DFT results

| compound | system | theory | remark | result |
|---|---|---|---|---|
| gaseous MoEtCl⁺ | quartet, cation of: chloro(ethyl)molybdenum | ωB97X-D3(BJ) | - | ZPVE 1.765 eV |
| wurtzite-type Zn₀.₆₇Mg₀.₃₃O containing Sc at 4.17% of cation sites and charge-balancing cation vacancies at 2.08% of cation sites | no applied stress, one SQS realization with cell contents Zn₂₉Mg₁₆Sc₂O₄₈ | DFT-PBEsol | not checked against measurements | static dielectric constant perpendicular to c at fixed strain 7.91; ε_33^S (static) 11.04 |
| amorphous phase of In-Ga-Zn-O with 10:1:1 cation stoichiometry | O atom (bonded to 3 In and 1 Ga; 2.52 Å from the defect) at interstitial H (charge -1; as a hydroxyl; nearest metals In at 2.6 Å, Ga at 2.7 Å, In at 2.7 Å, In at 2.7 Å and In at 2.8 Å) | DFT-r2SCAN | not checked against measurements; a learned potential made the glass; it may ionize in a larger cell; metals trap two of the electrons, and in HSE06 such forms are almost never as stable as charge +1; without the cell's charged background, about 0.2 eV higher per unit of positive charge; with the core hole its sign may differ | O 1s binding energy shift in the initial-state approximation, relative to the O mean in the pristine film 0.48 eV; initial-state O 1s core-level shift (CLS) from the same atom's binding energy in the pristine structure 0.32 eV |
| elementary step CH₃CH₂CH* + * → CH₃CH₂C* + H* on Ru(101̄5) | - | harmonic transition-state theory on rev-vdW-DF2 | this method missed its lab check on barriers | log₁₀ of the forward rate constant k_f (s⁻¹) at 200 °C 12.5; log₁₀ of the forward rate constant k_f (s⁻¹) at 300 °C 12.6; log₁₀ of the forward rate constant k_f (s⁻¹) at 400 °C 12.6; log10 of the reverse rate constant in s⁻¹ at 300 °C, per site at unit coverages 5.9 |
| AlN (wurtzite), Sc content 8.33% of cation sites | (0001)-oriented film at 0% epitaxial strain, biaxial, one Al₄₄Sc₄N₄₈ special quasirandom structure, uniform switching through the hexagonal layered (h-BN-type) phase | DFT (LDA) | not checked against measurements | ΔE_sw (switching barrier) 343.2 meV per formula unit; energy of the switched state relative to the initial state, with the dopant sites unchanged 0.0 meV per formula unit |
| Co(CO)₃(NO) on the bare molybdenum (110) surface | molecularly adsorbed at 0.89 per nm² | rev-vdW-DF2 | - | minimum Co-Mo distance between adsorbate Co and surface Mo 2.57 Å |
| gaseous IrFCl⁺ | quintet, cation of: chlorofluoroiridium | r2SCAN-D4//ωB97X-D3(BJ) | the triplet is spin-contaminated, so the true gap may differ much | triplet–quintet electronic energy gap, E(triplet) − E(quintet) 0.35 eV |
| a-Si₃N₄ surface bearing 4.3 NH₂ groups and 4.3 NH groups per nm² | HfI4 adsorbed on a full inhibitor layer of butanal (bound by butanal → C4H8O*; 0.9 per nm²), lateral cell area 1.16 nm², under 10 Pa of gas | transition-state theory on HSE06-D3(BJ)//r2SCAN+rVV10 | not checked against measurements; one patch of a glass that a learned potential made; the slab has a lower form; with estimated vibrations | log10 of the equilibrium fractional coverage of the molecular (non-dissociated) precursor state at 250 °C, ignoring its reactions 0.0 |
| amorphous-phase InGaZnO₄ | O atom (bonded to 2 In, 1 Ga and 1 Zn; 3.51 Å from the defect) at interstitial H (charge -1; as H on metal; nearest metals In at 1.7 Å, Ga at 2.4 Å, In at 2.6 Å, In at 3.1 Å and In at 3.2 Å) | DFT-r2SCAN | such values missed their lab check; a learned potential made the glass; usually not the lowest form at this charge | oxygen-17 quadrupolar coupling C_Q -2.15 MHz; asymmetry parameter of the nuclear quadrupole interaction 0.67 |
| O vacancy near the interface of amorphous Al₂O₃ on cubic bixbyite In₂O₃(001) | 0.0 Å into the bixbyite In2O3 from interface 1, total charge 0, reaction: the O vacancy + H2 → 2 H on its cations | DFT-HSE06 | one path at one site in one model; not checked against measurements | E_IS relative to neutral site + H₂(g) 0.31 eV; transition-state energy relative to the isolated neutral site and gas-phase H₂ 1.19 eV; FS energy referenced to the separated reactants, neutral site and gas-phase H₂ 0.20 eV |
| amorphous SiO₂ with 4.1 OH/nm² | reaction Ru(tmm)(CO)3 → Ru(tmm)(CO)2* + CO (Ru(tmm)(CO)3 = tricarbonyl(trimethylenemethane)ruthenium) at a full inhibitor layer of (tert-butyl)(dimethylamino)dimethylsilane (bound by SiMe2(tBu)(NMe2) + H* → SiC6H15* + C2H7N; 2.1 per nm²), less one molecule per cell,, lateral cell area 1.45 nm², under 10 Pa of gas | transition-state theory on rev-vdW-DF2//r2SCAN+rVV10 | not checked against measurements; one patch of a glass that a learned potential made; the slab has a lower form; with estimated vibrations | Arrhenius E_a of the reaction from the adsorbed state at 250 °C 1.77 eV; log10 of the surface reaction rate constant relative to the adsorbed state, k in s⁻¹, T = 250 °C -5.1; log10 of the back-reaction rate constant in s⁻¹ at 250 °C 11.0; log10 of the fraction of impinging molecules that react at 250 °C -18.4 |
| W-doped InGaZnO₄ (R3m, 11.1% of Ga sites substituted, 1.4×10²¹ cm⁻³) | Ga and Zn on separate crystal planes, periodically arranged neutral dopants, cell fixed to the undoped r2SCAN one, site point group m, spin-orbit interaction omitted | LAK on r2SCAN geometries | not checked against measurements; another form is close in energy, and other methods may prefer it | M_tot per dopant 2.01 Bohr magnetons; local spin moment m_W 1.55 Bohr magnetons; moment carried by the atoms neighbouring tungsten 0.16 Bohr magnetons |
| otherwise clean Si(001)-2×1 with in-plane strain ε∥ = −1.5% | reaction H* + H* → H2(g) (recombinative desorption) at the two atoms of one dimer (Si-H and Si-H), in-plane supercell area 2.29 nm² | r2SCAN+rVV10 | - | TS distance between the two H atoms that become bonded 1.00 Å; transition-state interatomic distance of the Si–H bond broken in the reaction, smaller of two values 1.66 Å; TS bond length of the longer of the two Si–H bonds that are cleaved 2.03 Å; lower bound on the TS imaginary frequency 934 cm⁻¹ |
| gaseous BeMe2⁺ | doublet, cation of: dimethylberyllium | ωB97X-D3(BJ) | - | ZPVE 1.854 eV |
| amorphous Al₂O₃ with 7.2 OH/nm² | MoCl5 adsorbed on a full inhibitor layer of butylphosphonic acid (bound by BuPO3H2 + OH* → PC4H10O3* + H2O; 5.4 per nm²), less one molecule per cell,, lateral cell area 1.11 nm², under 10 Pa of gas | transition-state theory on r2SCAN+rVV10 | not checked against measurements; one patch of a glass that a learned potential made; the reference layer relaxed to a lower form; the slab has a lower form; with estimated vibrations | log10 of the equilibrium fractional coverage of the molecular (non-dissociated) precursor state at 400 °C, ignoring its reactions -4.7 |
| isolated neutral Zn–Cd atom pair | lowest state found, E(AB) − E(A) − E(B) | scalar-relativistic r2SCAN | not checked against measurements | energy relative to the separated atoms at R = 0.35 Å 6008.2 eV; energy relative to the separated atoms at R = 0.4 Å 4191.1 eV; energy relative to the separated atoms at R = 0.45 Å 3025.1 eV; energy relative to the separated atoms at R = 0.5 Å 2162.5 eV; energy relative to the separated atoms at R = 0.6 Å 1145.1 eV; energy relative to the separated atoms at R = 0.7 Å 660.3 eV |